{"compound": "pre-reactive complex for the protonolysis reaction Ti(CH3O)I3 + CH3OH → Ti(CH3O)2I2 + HI in the gas phase", "system": "singlet state", "method": "r2SCAN-D4//ωB97X-D3(BJ)", "remark": "not checked against measurements", "ΔH_298 with respect to the isolated reactants [kJ/mol]": -54.7}
{"compound": "electron-induced heterolytic cleavage WOF4(AsH3) → WF4(AsH3)⁺ + O⁻ in the gas phase", "method": "CCSD(T)//ωB97X-D3(BJ)", "remark": "not checked against measurements; some of this molecule's thresholds have a large triples correction", "thermodynamic threshold (T = 0 K) [eV]": 13.62}
{"compound": "SiBrI3(ads) → SiI3(ads) + Br(ads) on HfSi(210) (Si termination, b < c < a setting)", "method": "harmonic transition-state theory on r2SCAN+rVV10//rev-vdW-DF2", "remark": "the same calculation in rev-vdW-DF2 missed its lab check on barriers; an adsorbate has partly split; it probably has a faster way to split; a reactant or product has no intact minimum", "log10 of the reverse reaction rate per site in s⁻¹ at unit coverages and 300 °C": 6.6}
{"compound": "Hf(NEtMe)4 adsorbed on hydroxylated monoclinic HfO2(-111), with 2.3 terminal OH, 2.3 bridging OH and 2.3 H2O per nm²", "system": "intact molecule, surface coverage 0.76 nm^-2", "method": "r2SCAN+rVV10", "remark": "at best metastable, as a reacted form is lower in r2SCAN+rVV10; a bond of the surface opens", "shortest interfacial N-Hf bond, adsorbate N to substrate Hf [Å]": 2.48, "shortest interfacial Hf-O bond, adsorbate Hf to substrate O [Å]": 2.37, "largest change in Hf–N bond distance upon adsorption [Å]": 0.242, "largest change in C–N bond distance upon adsorption [Å]": 0.051}
{"compound": "Ga vacancy point defect near the junction of GaN(0001) and Al0.25Ga0.75N lattice-coherent with it in the plane", "system": "d = 6.1 Å into Al0.25Ga0.75N from interface 2, (000-1) N-face of GaN abutting Al0.25Ga0.75N, NN: 4 N", "method": "DFT (r2SCAN)", "remark": "one site in one model; the defect moves or rebonds away from this site; includes a wider rearrangement of the stack; a broken-symmetry spin state; the same calculation in HSE06 missed its lab check", "disproportionation energy U_eff for 2 D^q → D^(q+1) + D^(q−1), q = +1 [eV]": 0.34}
{"compound": "α-Al2O3", "space_group": "R-3c", "system": "P at the O position, charge state +1, C1 symmetry", "method": "PBEsol at r2SCAN's lattice", "P-O bond distance at the defect site [Å]": 1.857}
{"compound": "transition state of the gas-phase protolysis Pt(CH3)2Cp(OH) + H2O → Pt(CH3)Cp(OH)2 + CH4", "system": "on the singlet surface", "method": "ωB97X-D3(BJ)", "magnitude of the imaginary wavenumber [cm-1]": 1053, "bond length d_Pt–H of the additional bond between the two reacting species [Å]": 1.84, "Pt-H Mayer bond order (extra bond between the reactants)": 0.15, "sum of Hirshfeld charges on the atoms of the first reactant [e]": 0.16}
{"compound": "HfSe2-supported HfSSe layer (S-Hf-Se bottom to top) in AbC BcA registry", "system": "sites labeled bottom to top, uppercase for anions and lowercase for cations, strained to the same lattice parameter", "method": "DFT (LDA)", "remark": "not checked against measurements; rough, as the gap is nearly or fully closed", "valence band edge Ev relative to the vacuum above the top surface [eV]": -5.570, "E_CBM w.r.t. the vacuum above the top surface [eV]": -5.506}
{"compound": "bare wurtzite ZnO(10-10)", "system": "ordered monolayer of the carboxylic acid C7HF5O2 (R-COOH → RCOO* + H*, R = pentafluorophenyl, H* on a surface anion), 2.98 molecules per nm², 1 per cell", "method": "r2SCAN+rVV10 on rev-vdW-DF2 geometries", "remark": "this kind of calculation missed its lab check; such changes were mostly too negative", "work function change upon coating (vacuum level shift, no band bending) [eV]": 0.10}
{"compound": "reaction Co(Me-amd)2* → Co(Me-amd)* + Me-amd* on Si-terminated CoSi2(111) precovered with 2.0 Me-amd per nm²", "system": "1.49 nm² cell, Me-amd: N,N'-dimethylacetamidinate", "method": "harmonic transition-state theory on RPBE//rev-vdW-DF2", "remark": "the layer rearranges into a higher form than its reference, and a lower one may exist; no saddle was found on the path; may be too fast, as any rise to the separated fragments isn't counted; the reactant is unbound in this method, so this means little", "lg(k_fwd/s⁻¹) at 200 °C": 10.8, "lg(k_fwd/s⁻¹) at 300 °C": 11.2, "lg(k_fwd/s⁻¹) at 400 °C": 11.5}
{"compound": "reaction MoH2Cp2* → MoH2(Cp)* + (Cp)* on Si-terminated tetragonal MoSi2(112) precovered with 19.4 Mo per nm²", "system": "surface cell area 1.65 nm²", "method": "harmonic transition-state theory on r2SCAN+rVV10//rev-vdW-DF2", "remark": "the same calculation in rev-vdW-DF2 missed its lab check on clean surfaces' barriers; an adsorbate's ring lies on the surface, and has nearly left its metal; an adsorbed state may be short-lived; the surface itself rearranges; may be too fast, as any rise to the separated fragments isn't counted; DFT didn't follow the whole path", "lg(k_fwd/s⁻¹) at 200 °C": 6.6, "lg(k_fwd/s⁻¹) at 300 °C": 7.5, "lg(k_fwd/s⁻¹) at 400 °C": 8.2}
{"compound": "F-43m ZnTe host with arsenic incorporated at 3.12% of the tellurium lattice positions (5.6×10²⁰ cm⁻³)", "system": "periodic dopant array, charge state q = 0, cell fixed to the undoped r2SCAN+rVV10 lattice, no SOC", "method": "DFT (r2SCAN)", "remark": "the same calculation in HSE06 missed its lab check", "computed Eg(charged) − Eg(neutral) for the undoped host with as many holes in jellium [eV]": 0.010, "absorption-edge blueshift for the pristine host with as many holes and a uniform compensating background [eV]": 0.300, "m*_opt (undoped host + jellium, same hole concentration) [m₀]": 0.525, "unscreened plasma energy Ep of the host crystal with the same hole density compensated by jellium instead of dopant ions [eV]": 1.21}